First-principles data

According to r2SCAN meta-GGA, a Ga2Rh3V(110) slab (P4/mmm) (d_slab = 6.0 Å) has a ⟨d_NN⟩ of 2.540 Å, a slab thickness d between the centres of the outermost atoms of 4.505 Å and a minimum nearest-neighbour distance of 2.450 Å.

At the DFT (PBEsol) level, the (11-20) surface of RbLaSe2 (R-3m) (4.4 Å film) shows a surface energy per unit area of 0.48 J m⁻².

According to SG4, CuCo2Sc4 (R-3m) has a N(E) within ~0.2 eV of E_F of 0.727 states/eV per atom.

According to HISS, an Ir3Mg2Sb(10-10) slab (P-3m1) (d_slab = 11.5 Å) has a N(E) within ~0.2 eV of E_F of 0.271 states/eV per atom.

According to SevenNet-l3i5 (machine-learned potential), Co4Pt4Ni5Rh (Pm) has a volume per atom of 12.8 A^3/atom.

According to HSE06+D3(BJ), O substituting for S (site 1 of 2) in TaS2 (R-3m) (1 in 16) has a N(E) within ~0.4 eV of E_F of 0.335 states/eV per atom.

At the HISS level, a Ni3Ge2(10-11) slab (R-3m) (d_slab = 8.3 Å) shows a calculated VBM–CBM gap of 0.00 eV.

At the DFT (PBEsol) level, a L21 SnNi2Nb(110) slab (d_slab = 13.0 Å) shows a work function Φ of 4.59 eV.

At the DFT (PBEsol) level, Er substituting for Nb (12-fold site) in Nb5Te4 (I4/m) (20% Er) shows a N(E) within ~0.4 eV of E_F of 1.009 states/eV per atom, a spin polarization ratio near the Fermi energy of -48.55 %, a total spin magnetic moment of the cell of 2.508 Bohr magnetons and a highest spin magnetic moment among all atomic sites of 2.616 Bohr magnetons.

At the r2SCAN meta-GGA level, neutral v(O) in CuNpPO (P4/nmm) (32-atom host supercell, chemical potentials taken from the elemental phases) (remark: doubtful: it includes the strain energy of another functional's geometry) shows a defect formation energy of 3.97 eV.

At the DFT (PBEsol) level, Li(Ag) in InAu2AgSb2 (P-4m2) (substituted fraction x = 1/4) shows a N(E) within ~0.4 eV of E_F of 0.348 states/eV per atom.

According to r²SCAN+rVV10+SOC, an Al4YMg(10-10) slab (P-3m1) (d_slab = 14.3 Å) has a N(E) within ~0.2 eV of E_F of 0.491 states/eV per atom.

According to r²SCAN+D4, the (100) surface of Al2TeSe4 (I4/m) (11.2 Å film) has a VBM depth below vacuum of 6.05 eV.

At the DFT-LDA level, vanadium substituting for Zn in zinc telluride (25% V doping) shows a total spin magnetic moment of the cell of 3 Bohr magnetons and a highest spin magnetic moment among all atomic sites of 2.351 Bohr magnetons.

At the SevenNet-0 (machine-learned potential) level, Ga2IrLa5 (Pbam) shows an incompressibility of 37 GPa.

At the r2SCAN meta-GGA level, a neutral H interstitial in HgFeC4N4S4 (I-4) (28-atom cell, from the pure elements) (remark: doubtful: it includes the strain energy of another functional's geometry) shows a defect formation energy of 0.49 eV.